Crystal	Space group	Case	Theory	Smallest direct quasiparticle gap from G0W0 on top of HSE06, including SOC [eV]	G0W0+SOC offset of the lowest direct gap above the band gap (HSE06 starting point) [eV]
SbAsTe3	C2/m	start: HSE06	G0W0@HSE06 (with r2SCAN's spin-orbit coupling added)	0.55	0.09